1. BaIrCuAl5 (Imm2): r2SCAN average Bader volume of Ba 25.6 Å³, average Bader volume of Ir 39.9 Å³, average Bader volume of Cu 27.7 Å³, average Bader volume of Al 12.2 Å³
2. CaCoGa3 (C2/m): r2SCAN heat of formation -0.36 eV/atom
3. C<sub>5</sub>H<sub>11</sub>ClN<sub>4</sub>O (P2<sub>1</sub>): r2SCAN+rVV10 C 2p electron count per atom (filled states) 2.8, centroid of the occupied C 2p PDOS (E<sub>VBM</sub> = 0) -4.86 eV, H 1s electron count per atom (filled states) 0.6, centroid of the occupied H 1s PDOS (E<sub>VBM</sub> = 0) -5.25 eV, O 2p electron count per atom (filled states) 4.8, centroid of the occupied O 2p PDOS (E<sub>VBM</sub> = 0) -3.04 eV
4. Zn2V2O7 (P-1): GW (G₀W₀@r2SCAN) theoretical lowest direct bandgap 4.14 eV, quasiparticle weight at the valence band maximum 0.74, quasiparticle renormalization factor Z at the CBM 0.72, theoretical electronic band gap E<sub>g</sub> with SOC included 3.99 eV, theoretical SOC-corrected minimum direct gap 4.14 eV
5. SrPtSn (P-62m): r2SCAN average Bader volume of Sr 17.9 Å³, average Bader volume of Pt 29.3 Å³, average Bader volume of Sn 25.2 Å³
6. La<sub>4</sub>Rh<sub>3</sub> (R-3m): r2SCAN CIE L* 75, CIE a* 1, CIELAB b* 0.00, C* (CIELAB color) 1
7. KLiSeF<sub>6</sub> (P312): r2SCAN m<sub>e</sub>* 1.90 mₑ
8. Ni<sub>5</sub>Ga<sub>2</sub>Si (I4/mmm): r2SCAN small-sphere absorption in water over the 400–700 nm range 21 μm²/μm³, small-sphere absorption in water over the 700–1350 nm range 4.1 μm²/μm³
9. Ba<sub>2</sub>Pt<sub>4</sub>AuSn<sub>3</sub> (P-4m2): r2SCAN plasma frequency 4.21 eV, RMS Fermi velocity 5.77 ×10⁵ m/s, product of electrical resistivity ρ and carrier mean free path λ 16.6 ×10⁻¹⁶ Ω m², minimum plasma frequency 2.60 eV, highest plasma frequency ω<sub>p</sub> in any direction 4.81 eV, ρλ product along the best axis 12.7 ×10⁻¹⁶ Ω m²
10. V<sub>3</sub>W<sub>2</sub>Ru (P4/mmm): r2SCAN mean imaginary part of the interband dielectric function from 800 to 2500 nm 42
11. Sr<sub>2</sub>YSe<sub>3</sub> (P-3m1): r2SCAN+rVV10 modulus of elasticity in shear 37.4 GPa, elastic modulus 92.4 GPa, Poisson's ratio 0.24, mass density 5.02 g cm⁻³, hydrostatic bulk modulus 58.6 GPa, universal anisotropy index A^U 1.2
12. KMgPdCl6 (C2): r2SCAN+rVV10 theoretical lowest direct bandgap 0.81 eV
13. Rb<sub>2</sub>AsCl<sub>5</sub> (I4mm): r2SCAN+rVV10 electron density-of-states effective mass 2.8 mₑ, conduction-band effective DOS at room temperature 1.2e+20 cm^-3, energy separation between the two lowest conduction bands 0.58 eV, effective mass of a hole (m*<sub>h</sub>) 2.3 mₑ, hole density-of-states effective mass 5.9 mₑ, effective DOS N<sub>v</sub> (T = 300 K) 3.6e+20 cm^-3
14. Sr<sub>2</sub>CaIn<sub>2</sub>As<sub>4</sub> (C2/m): r2SCAN + spin-orbit coupling valence-band spin splitting 0.00 meV, valence-band spin-splitting coefficient α 0.00 eV Å, conduction band spin-splitting energy 0.00 meV, spin-splitting strength α in the conduction band 0.00 eV Å
15. YSc<sub>4</sub>Pt<sub>5</sub> (P4/mmm): r2SCAN K<sub>0</sub> 144 GPa
16. LiC<sub>5</sub>H<sub>3</sub>O<sub>4</sub>N<sub>2</sub>·H<sub>2</sub>O (P1): r2SCAN+rVV10 m<sub>e</sub>* 3.00 mₑ
17. YbB2 (P6/mmm): r2SCAN magnitude of the Yb spin magnetic moment with spin-orbit coupling 0.20 Bohr magnetons
18. Sm-type Y (R-3m): r2SCAN imaginary part of the dielectric constant due to interband transitions at 0.5 eV 39, imaginary part of the dielectric constant due to interband transitions at 0.75 eV 33, imaginary part of the dielectric constant due to interband transitions at 1 eV 24, imaginary part of the dielectric constant due to interband transitions at 1.25 eV 24, imaginary part of the dielectric constant due to interband transitions at 1.5 eV 26, imaginary part of the dielectric constant due to interband transitions at 2 eV 17
19. CdSnAsP (Cc): r2SCAN r2SCAN band gap without spin-orbit coupling 0.40 eV
20. Ba<sub>2</sub>PdZn<sub>7</sub> (P-4m2): r2SCAN real part of the dielectric constant at a wavelength of 633 nm -12, dielectric loss factor ε″ at 633 nm wavelength 13
21. V<sub>5</sub>S<sub>8</sub> (C2/m): r2SCAN average Bader volume of V 9.3 Å³, average Bader volume of S 22.4 Å³
22. Sc<sub>2</sub>InIO<sub>8</sub> (Cmmm): r2SCAN heat of formation -2.11 eV/atom
23. Ti<sub>4</sub>Ni<sub>3</sub>Ga (R-3m): r2SCAN average Bader volume of Ti 10.7 Å³, average Bader volume of Ni 17.3 Å³, average Bader volume of Ga 17.4 Å³
24. LaScPd2 (R-3m): r2SCAN imaginary part of the dielectric constant due to interband transitions at 0.5 eV 45, imaginary part of the dielectric constant due to interband transitions at 0.75 eV 32, imaginary part of the dielectric constant due to interband transitions at 1 eV 23, imaginary part of the dielectric constant due to interband transitions at 1.25 eV 22, imaginary part of the dielectric constant due to interband transitions at 1.5 eV 25, imaginary part of the dielectric constant due to interband transitions at 2 eV 15
25. rhombohedral Eu2AsBr (R-3m): r2SCAN+rVV10 mean atomic volume 29.6 A^3/atom
26. SrCrF<sub>4</sub> (C2/c): r2SCAN+U valence band edge splitting ΔE<sub>v</sub> between spin channels 4.10 eV, energy of the other spin channel's band edge above the conduction band minimum 0.27 eV
27. BaNiCuAs<sub>2</sub> (I-4m2): r2SCAN Ba 5p electron count per atom (filled states) 6.0, Ba 5p-band center vs. E<sub>F</sub> (occupied states) -13.66 eV, Ni 3d electron count per atom (filled states) 8.9, Ni 3d-band center vs. E<sub>F</sub> (occupied states) -1.92 eV, Cu 3d electron count per atom (filled states) 9.7, Cu 3d-band center vs. E<sub>F</sub> (occupied states) -3.39 eV
28. C<sub>14</sub>H<sub>18</sub>Cl<sub>2</sub>N<sub>2</sub>PdS<sub>2</sub> (P2<sub>1</sub>/c): r2SCAN+rVV10 N 2p electron count per atom (filled states) 3.9, centroid of the occupied N 2p PDOS (E<sub>VBM</sub> = 0) -7.05 eV, H 1s electron count per atom (filled states) 0.6, centroid of the occupied H 1s PDOS (E<sub>VBM</sub> = 0) -6.43 eV, Pd 4d electron count per atom (filled states) 8.8, centroid of the occupied Pd 4d PDOS (E<sub>VBM</sub> = 0) -2.09 eV
29. ThRu<sub>2</sub>SiC (Cmcm): r2SCAN Th 6d projected DOS at the Fermi level (states/eV per Th atom) 0.30, Th 5f projected DOS at the Fermi level (states/eV per Th atom) 0.13, Ru 4d projected DOS at the Fermi level (states/eV per Ru atom) 0.50, Si 3p projected DOS at the Fermi level (states/eV per Si atom) 0.14, C 2p projected DOS at the Fermi level (states/eV per C atom) 0.13
30. ScZnGa<sub>2</sub> (P4/mmm): r2SCAN 450 nm reflectance 68 %, 550 nm reflectance 66 %, 633 nm reflectance 63 %, 650 nm reflectance 63 %
31. Ti<sub>3</sub>TaRh<sub>4</sub> (Pmma): r2SCAN CIE L* 77, CIE a* 3, CIELAB b* 3, C* (CIELAB color) 4
32. Ba3Y2F12 (P4/mbm): HSE06 theoretical energy gap 9.40 eV